Simulation summary

[DFT (r2SCAN)] Y6SbO12 in R-3, (21-34) surface, ending in YO3 over Y4SbO6: scalar surface stress ½ Tr f (positive if tensile) = 0.6 N/m
[DFT (r2SCAN)] ScCrC2 in P63/mmc, (10-12) surface, ending in C over Cr: scalar surface stress ½ Tr f (positive if tensile) = 0.7 N/m
[r2SCAN+U] hexagonal strontium nickelate (10-10) surface, terminated by Sr over O: scalar surface stress ½ Tr f (positive if tensile) = 1.0 N/m
[DFT (r2SCAN)] ScAlGe (001) surface in No. 63, terminated by half a plane of Al over ScGe: scalar surface stress ½ Tr f (positive if tensile) = 1.6 N/m
[DFT (r2SCAN)] Sc2Nb3Si4 in Pnma, (100) surface, ending in half a plane of Sc over Si: scalar surface stress ½ Tr f (positive if tensile) = 1.2 N/m
[DFT (r2SCAN)] epsilon-Ag3Sn (010) surface in No. 59, terminated by half a plane of AgSn over 2 Ag: scalar surface stress ½ Tr f (positive if tensile) = 0.8 N/m
[r2SCAN+rVV10] IrBi2 in P21/c, (100) surface, ending in Bi over Ir: scalar surface stress ½ Tr f (positive if tensile) = 0.5 N/m
[r2SCAN+rVV10] Mg4Se3S (110) surface in No. 31, terminated by MgS over MgSe: scalar surface stress ½ Tr f (positive if tensile) = 0.0 N/m
[DFT (r2SCAN)] HfNbC2 in R-3m, (10-14) surface, ending in HfNbC2 over HfNbC2: scalar surface stress ½ Tr f (positive if tensile) = 3.6 N/m
[DFT (r2SCAN)] MgPtNbO6 (100) surface in No. 102, terminated by 3 O over MgPtNb: scalar surface stress ½ Tr f (positive if tensile) = 0.5 N/m
[DFT (r2SCAN)] MnIrSi (101) surface in No. 62, terminated by MnSi over Mn: scalar surface stress ½ Tr f (positive if tensile) = 0.4 N/m
[r2SCAN+rVV10] Sr2ZrTe4 in Pbam, (201) surface, ending in Sr over Te: scalar surface stress ½ Tr f (positive if tensile) = 0.2 N/m
[DFT (r2SCAN)] W2NiB2 in Immm, (011) surface, ending in half a plane of Ni over WB: scalar surface stress ½ Tr f (positive if tensile) = 4.4 N/m
[DFT (r2SCAN)] brannerite-type copper metavanadate (110) surface in No. 12, terminated by O over O and V: scalar surface stress ½ Tr f (positive if tensile) = 1.4 N/m
[DFT (r2SCAN)] BaCuSn2 in Cmcm, (110) surface, ending in Ba over Sn: scalar surface stress ½ Tr f (positive if tensile) = 0.8 N/m
[DFT (r2SCAN)] Gd2Mo2C3 (100) surface in No. 12, terminated by half a plane of C over Gd: scalar surface stress ½ Tr f (positive if tensile) = 0.0 N/m
[DFT (r2SCAN)] SrIrPdGaSn (100) surface in No. 129, terminated by SrIrPdGaSn over SrIrPdGaSn: scalar surface stress ½ Tr f (positive if tensile) = 1.6 N/m
[DFT (r2SCAN)] LiAlCl4 (lithium tetrachloroaluminate) in No. 14, (010) surface, terminated by 2 Cl (out of AlCl3) over AlCl (out of AlCl3) and Cl: scalar surface stress ½ Tr f (positive if tensile) = 0.0 N/m
[DFT (r2SCAN)] AlB2-type holmium diboride (10-11) surface, terminated by B over Ho: scalar surface stress ½ Tr f (positive if tensile) = 2.6 N/m
[DFT (r2SCAN)] TiCu2 (100) surface in No. 63, terminated by Cu over Ti: scalar surface stress ½ Tr f (positive if tensile) = 2.5 N/m
[DFT (r2SCAN)] Y3ScAl4 (101) surface in No. 123, terminated by half a plane of Sc over Al: scalar surface stress ½ Tr f (positive if tensile) = 0.9 N/m
[DFT (r2SCAN)] Zr5AgSb3 (10-10) surface in No. 193, terminated by Sb over Zr: scalar surface stress ½ Tr f (positive if tensile) = 2.2 N/m
[r2SCAN+rVV10] C18H10Cl8CuF4N2S2 (10-1) surface in No. 2, terminated by H over Cl: scalar surface stress ½ Tr f (positive if tensile) = 0.0 N/m
[DFT (r2SCAN)] Ni3Sb (010) surface in No. 59, terminated by half a plane of NiSb over 2 Ni: scalar surface stress ½ Tr f (positive if tensile) = 1.9 N/m